Crystal, Symmetry, System, Functional, Remark, Result
SrY2Se2S2, P2/m, 1 + 1 superlattice, hybrid DFT (HSE06), -, mean Se–neighbor distance (4 nearest neighbors) 2.941 angstrom; mean S–neighbor distance (4 nearest neighbors) 2.790 angstrom
ZnMgC, "F-43m, no. 216", 1 + 1 superlattice, DFT-PBEsol, doubtful, mean clamped-ion dielectric constant 10.77; mean long-wavelength refractive index 3.282
Pt3Pd3Ta2Mg4, "P4/mmm, no. 123", 1 + 1 superlattice, WC, -, electronic DOS in a window of about ±0.4 eV centered on the Fermi energy 0.450 states/eV per atom
La2Ir3NiAs4, P-4m2, -, DFT (r2SCAN), -, mass density 10.86 g/cm³; mean distance to the closest neighbouring atom 2.637 angstrom; lattice parameter a 4.358 angstrom; unit-cell parameter c 9.758 angstrom; mean As–neighbor distance (4 nearest neighbors) 2.483 angstrom